compound & symmetry & functional & result \\
\hline
monoclinic Ta$_4$NbV & C2/m & r²SCAN & average partial charge on tantalum by Bader partitioning -0.09 e; average partial charge on niobium by Bader partitioning 0.04 e; average partial charge on vanadium by Bader partitioning 0.31 e \\
monoclinic Pb$_2$TmSbO$_6$ & C2/m & r²SCAN & C$_{44}$ 46.8 GPa; C$_{55}$ 77.3 GPa; C$_{66}$ 53.4 GPa; C$_{15}$ 11.5 GPa; C$_{25}$ -21.2 GPa; C$_{35}$ 0.5 GPa \\